amorphous HfO2 with 6.7 OH per nm², reaction O-H* + Hf(NMe2)4 → O-Hf(NMe2)3* + HNMe2 (Hf(NMe2)4 = tetrakis(dimethylamido)hafnium) at a full inhibitor layer of 1,2-ethanedithiol (bound by ethanedithiol + OH* → C2H5S2* + H2O; 3.3 per nm²), less one molecule per cell,, 1.19 nm² cell, gas at 10 Pa; transition-state theory on optB88-vdW//r2SCAN+rVV10 (remark: not checked against measurements; from a constrained structure, not a true saddle; one patch of a glass that a learned potential made; with estimated vibrations); log10 of the net turnover frequency in s⁻¹ at 150 °C, neglecting competing reactions: 4.1; log10 of the net turnover frequency in s⁻¹ at 250 °C, neglecting competing reactions: 4.1; log10 of the net turnover frequency in s⁻¹ at 350 °C, neglecting competing reactions: 4.0
α-cristobalite SiO2(101) with 4.9 single silanols per nm², reaction O-[C3H9Si]* + HfCl4 → O-HfCl3* + [C3H9Si]Cl at a full inhibitor layer of (dimethylamino)trimethylsilane (bound by SiMe3(NMe2) + H* → SiC3H9* + C2H7N; 2.5 per nm²), 1.63 nm² cell, gas at 10 Pa; transition-state theory on ωB97M-V//r2SCAN+rVV10 (remark: not checked against measurements; with estimated vibrations); log10 of the net turnover frequency in s⁻¹ at 150 °C, neglecting competing reactions: -11.3